DFT results

| formula | case | method | remark | electron affinity [eV] |
|---|---|---|---|---|
| WMoSe$_4$ | two-dimensional crystal, +1.6% equibiaxial in-plane strain | optB86b-vdW | - | 4.16 |
| ZnSn$_5$O$_6$ | two-dimensional crystal | HSE06@PBE | doubtful | 2.28 |
| As2Se3 | sheet | LDA | - | 4.53 |
| InS (indium(II) sulfide) | two-dimensional crystal, +1.6% in-plane uniaxial strain perpendicular to the shortest lattice vector, other dimensions fixed | PBE+D2 | - | 4.75 |
| In$_3$Ga$_5$Se$_8$ | two-dimensional crystal | r2SCAN+D3(BJ) | doubtful | 3.60 |
| CdI2 | sheet | revPBE+D3(BJ) | - | 3.70 |
| NiO$_8$Cl$_2$ | two-dimensional crystal, -0.5% equibiaxial in-plane strain | PBEsol+U | - | 4.69 |
| Sb$_2$OS$_2$ (antimony oxysulfide) | two-dimensional crystal, uniaxial strain ε$_{yy}$ = +4.8%, y in-plane and ⊥ shortest lattice vector | PBEsol+D3 | - | 3.41 |
| Sb$_2$S$_3$ (diantimony trisulfide) | two-dimensional crystal | MS2 | - | 5.04 |
| HfZrSe$_4$ | two-dimensional crystal, +2% uniaxial strain along the shortest lattice vector | HSE06 | - | 4.89 |
| GeSb$_2$STe$_3$ | two-dimensional crystal, ε = +1.6% along the shortest lattice translation, zero transverse strain | HSE06 | doubtful | 4.29 |
| W$_2$S$_3$Se | two-dimensional crystal | PBE | doubtful | 3.98 |
| W$_2$Se$_3$Te | two-dimensional crystal | PBEsol | doubtful | 3.74 |
| MoTe2 | sheet | revPBE | - | 3.82 |
| SnSSe | two-dimensional crystal, uniaxial strain ε$_{yy}$ = +0.75%, y in-plane and ⊥ shortest lattice vector | LDA | - | 5.68 |
| ZrS$_2$ (zirconium disulphide) | two-dimensional crystal, in the ZrSe$_2$ lattice | HSEsol | - | 4.94 |
| Hf$_2$TiS$_3$Se$_3$ | two-dimensional crystal, in the Hf$_2$ZrS$_3$Se$_3$ lattice | PBE | - | 5.35 |
| InSe (indium(II) selenide) | two-dimensional crystal, -0.5% equibiaxial in-plane strain | vdW-DF-cx | - | 4.39 |
| BiInBr$_6$ | two-dimensional crystal, +1.2% equibiaxial in-plane strain | PBE | - | 4.14 |
| As4Se4BrClI2 | sheet, +2.25% uniaxial strain along a shortest lattice vector | HSEsol | doubtful: the k-points may have missed a band edge, or a crossing of bands | 4.11 |
| HfZrSn$_2$S$_8$ | two-dimensional crystal | PBEsol | - | 6.27 |
| Ga4TeSeS2 | sheet | r2SCAN | doubtful | 3.97 |
| WSTe | sheet | PBEsol | doubtful | 4.43 |
| BiSbS$_3$ | two-dimensional crystal | LDA | - | 5.63 |
| PbCl$_2$ (plumbous chloride) | two-dimensional crystal, +4.5% equibiaxial in-plane strain | WC | - | 4.32 |
| GeP | sheet, +2.25% biaxial strain in its plane | WC | - | 4.13 |
| Sn2S3Se | sheet | PBEsol | doubtful | 5.19 |
| ZnSnBr$_6$ | two-dimensional crystal | PBE | - | 5.19 |
| GaSbBr$_6$ | two-dimensional crystal | HSE06@PBE | - | 4.25 |
| Hf$_2$PtSnS$_8$ | two-dimensional crystal | r2SCAN | - | 5.33 |
| MoSSe | two-dimensional crystal, +1.5% equibiaxial in-plane strain | r2SCAN | doubtful | 4.26 |
| AlBP$_2$ | two-dimensional crystal | PBE | - | 3.61 |